In2GaAsSb2 (No. 115), external pressure of 8 GPa by HISS → computed VBM–CBM gap 1.09 eV
CuIn4AlTe8 (No. 111) by DFT-PBEsol → computed VBM–CBM gap 0.35 eV
ordered In0.25Ga0.75Sb (No. 8) by hybrid DFT (HSE06) → computed VBM–CBM gap 0.37 eV [measured: In0.25Ga0.75Sb (alloy, F-43m): band gap = 0.5 eV (polycrystal, 300 K, electrical and optical)]
MgLu2IrO6 (No. 148) by DFT-PBEsol → computed VBM–CBM gap 0.00 eV
Sc2NiZn (No. 123) by hybrid DFT (HSE06) → computed VBM–CBM gap 0.00 eV
Cs4Au2PBi (No. 38) by HISS → computed VBM–CBM gap 1.69 eV
lanthanum sesquisulfide (No. 148) by r2SCAN+D3(BJ)-ATM+SOC → computed VBM–CBM gap 3.01 eV [measured: La2S3 (phase not stated): band gap = 2.8 eV]
InGa6P5As2 (R3m), -1.5% uniaxial strain along [11-20] by r2SCAN+rVV10 → computed VBM–CBM gap 0.77 eV
La3ZnIn2 (No. 123), (001) biaxial strain, ε = +0.75% by DFT-PBEsol → computed VBM–CBM gap 0.00 eV
Li2YSbTeSe3 (Pm) by DFT-PBEsol → computed VBM–CBM gap 0.86 eV
Mo2Cr3Fe (No. 166), uniaxial strain ε = +1.5% along [11-20] by DFT (r2SCAN) → computed VBM–CBM gap 0.00 eV
Sr2ScSbO6 (No. 87), (110) biaxial strain, ε = +0.8% by DD-r2SCANH → computed VBM–CBM gap 6.75 eV
Sc3Co6CdIn2 (C2/m) by rev-vdW-DF2 → computed VBM–CBM gap 0.00 eV
Al3BP3Sb (No. 156) by DFT-PBEsol → computed VBM–CBM gap 0.00 eV
tellurium disulfide (No. 5), external pressure of 4 GPa by r2SCAN+rVV10 → computed VBM–CBM gap 0.88 eV
β-gallium(II) sulfide (No. 194), initial structure: P63/mmc by DD-RSH-CAM → computed VBM–CBM gap 2.62 eV [measured: band gap = 2.5 eV]
indium(III) oxide (No. 12) by vdW-DF-cx → computed VBM–CBM gap 0.61 eV [measured: In2O3 (cubic, Ia-3): band gap = 2.6 eV (indirect, forbidden)]
Ba2Lu2O5 (No. 123), (001) biaxial strain, ε = -3% by DFT-PBEsol → computed VBM–CBM gap 2.00 eV
ZrCuAg (No. 107), cell parameters taken from ZrPdAg by DFT-PBEsol → computed VBM–CBM gap 0.00 eV
Cs2CaI4 (No. 139), (001) biaxial strain, ε = +1.6% by DFT (r2SCAN) → computed VBM–CBM gap 4.19 eV
RuAg4 (No. 166) by rMS-RPBEl → computed VBM–CBM gap 0.00 eV
YLuTaAsO8 (No. 119) by DFT-PBEsol (remark: doubtful: two programs disagree under PBEsol) → computed VBM–CBM gap 3.97 eV
W2RhC (No. 194) by OFR2 → computed VBM–CBM gap 0.00 eV
silicon carbide (No. 44), external pressure of 5 GPa by GFN1-xTB (tight binding) → computed VBM–CBM gap 1.28 eV [measured: SiC (α, P63mc) at ambient pressure: band gap = 2.9 eV (indirect, approximate)]